Computed values

bare Ru(0001) versus amorphous Si2N2O with 1.7 NH2, 3.4 OH and 3.4 NH per nm², initial uptake of tricarbonyl(trimethylenemethane)ruthenium after the inhibitor aniline (100 Pa; a layer with a one-molecule gap in each cell wherever it stays), at 10 Pa precursor
functional: transition-state theory on rev-vdW-DF2//r2SCAN+rVV10 (no better than guessing on published processes)
remark: this method missed its lab check on sticking probabilities; first steps on ideal surfaces, not a film's selectivity; one patch of a glass that a learned potential made; the limits are for a further step that takes 1 s or no time; the slab has a lower form; this approach missed its lab check on selectivity; uptake on Ru(0001) may be too high
lower limit of log_10[R_uptake(Ru(0001))/R_uptake(Si2N2O)] at 150 °C: 10.3
lower limit of log_10[R_uptake(Ru(0001))/R_uptake(Si2N2O)] at 250 °C: 9.3
lower limit of log_10[R_uptake(Ru(0001))/R_uptake(Si2N2O)] at 350 °C: 8.5
upper limit of log10(R_Ru(0001)/R_Si2N2O) for uptake at 150 °C: 15.0
upper limit of log10(R_Ru(0001)/R_Si2N2O) for uptake at 250 °C: 14.7
upper limit of log10(R_Ru(0001)/R_Si2N2O) for uptake at 350 °C: 13.0